We ran r2SCAN+rVV10 on VSeS (space group P63mc) and found that its shear modulus is 27 GPa and its Young's modulus is 68 GPa. We ran r²SCAN on IrRuNiY (space group Cm) and found that its density is 11.26 g/cm³, its cohesive energy is 6.00 eV/atom and its states at Fermi level is 0.831 per eV per atom. We ran r²SCAN on the (110) surface of BaSO4 (space group Pnma) and found that its surface energy is 0.5 J/m2. We ran G0W0 from HSE06 with spin-orbit coupling on rhombohedral Bi2Te3 (space group R-3m) and found that its inversion energy by G0W0 (negative if inverted) is -0.22 eV, its margin of the class by G0W0 is 0.22 eV and its lasting inversion energy by G0W0 is -0.22 eV. We ran HSE on Ca2Sc2O5 (space group Cmcm) and found that its calculated band gap is 4.9 eV. We ran r²SCAN on ScVO4 (space group P21) and found that its net magnetic moment is 0.0 μB/atom. We ran r²SCAN on MnGe (space group P6_3/mmc) and found that its volume is 16 Å³/atom. We ran r²SCAN on In2RhCo3Ti2 (space group Pn-3m) and found that its largest atomic moment is 1.52 μB, its magnetisation is 0.00 T, its size of the spin polarisation at Fermi level is 0.00 % and its lead of parallel spins over the best other order is -71 meV per magnetic atom. We ran r²SCAN on CuFe2Hf5 (space group P3m1) and found that its volume is 18 Å³/atom. We ran r²SCAN on Co3YSi (space group P4/nmm) and found that its net magnetic moment is 1.1 μB/atom. We ran r²SCAN on Mn11V3Nb4 (space group P-3m1) and found that its formation energy is 0.0 eV/atom. When RuFe2YB2 (space group R-3m) is calculated with r²SCAN, the formation energy is -0.3 eV/atom. When W2RhZn (space group Pmma) is calculated with r²SCAN, the volume is 15 Å³/atom. We ran r2SCAN+rVV10 on CrBiBPTe6 (space group R3) and found that its formation energy is -0.2 eV/atom. When Mn4MoTa (space group F-43m) (double counting: fixed, bands: pbesol, kelvin: 600) is calculated with PBEsol+DMFT at 600 K with a fixed double counting, paramagnetic, the paramagnet's gap by DMFT is 0.0 eV, the mass enhancement by DMFT is 2.18, the electronic heat capacity coefficient γ by DMFT, per formula unit is 70.2 mJ/(mol K²), the paramagnet's largest lasting local moment along one axis by DMFT is 1.14 μB and the largest instantaneous local moment along one axis by DMFT is 2.36 μB. When Ir4Ge3 (space group I-43d) (treated as non-magnetic) is calculated with r²SCAN, the density is 15.38 g/cm³, the cohesive energy is 5.50 eV/atom and the states at Fermi level is 0.498 per eV per atom. When Al4Ir5Mn3 (space group P4mm) is calculated with r²SCAN, the density is 12.48 g/cm³, the cohesive energy is 5.75 eV/atom and the states at Fermi level is 0.247 per eV per atom. We ran r²SCAN on CoAl3O6 (space group R3) and found that its formation energy is -2.8 eV/atom. We ran r2SCAN+rVV10 on RuNF2 (space group P2_1/c) and found that its density is 5.57 g/cm³, its energy above competing phases is 101 meV/atom, its cohesive energy is 4.47 eV/atom and its states at Fermi level is 0.32 per eV per atom. When VTi3Sr4N8 (space group P4mm) is calculated with r²SCAN, the density is 4.76 g/cm³, the energy above competing phases is 31 meV/atom and the cohesive energy is 5.54 eV/atom. We ran r²SCAN on PtNiV2Si2 (112) (space group Pmn2_1) and found that its surface energy is 2.1 J/m2. We ran r2SCAN+rVV10 on GeSbBr8 (space group P-1) and found that its density is 4.05 g/cm³, its energy above competing phases is 12 meV/atom and its cohesive energy is 2.46 eV/atom. When Pd5NiBa3 (space group Cm) is calculated with r²SCAN, the net magnetic moment is 0.0 μB/atom. When AlV(BO3)2 (space group R-3) is calculated with r2SCAN+U (remark: the magnetic order is undecided), the largest atomic moment is 1.60 μB, the magnetisation is 0.28 T and the lead of parallel spins over the best other order is 0.0 meV per magnetic atom. When ScMnYS4 (121) (space group Imma) is calculated with r²SCAN, the surface energy is 0.8 J/m2. We ran HSE on RbCl (space group Pm-3m) and found that its calculated least direct gap is 6.59 eV. In experiments on RbCl (NaCl type, Fm-3m), the band gap is 8.2 eV. We ran r²SCAN on YFeAlSi2 (space group P3m1) and found that its largest atomic moment is 2.81 μB, its magnetisation is 0.00 T, its size of the spin polarisation at Fermi level is 0.00 % and its lead of parallel spins over the best other order is -145 meV per magnetic atom. We ran r2SCAN+rVV10 on ordered MoSe0.5S1.5 (space group P3m1) and found that its shear modulus is 39 GPa and its Young's modulus is 94 GPa. We ran r²SCAN on AuGeNbO5 (space group Pca2_1) and found that its density is 8.03 g/cm³, its energy above competing phases is 87 meV/atom and its cohesive energy is 5.37 eV/atom. We ran GGA-PBEsol on Zn2SiO4-III (011) (space group Pnma) and found that its surface energy is 0.8 J/m2. We ran HSE on ordered Mg0.125Hg0.5Zn0.375S (space group P-4) and found that its calculated band gap is 1.8 eV. We ran r2SCAN+U on FeCo2SbO6 (space group R3) and found that its net magnetic moment is 0.5 μB/atom.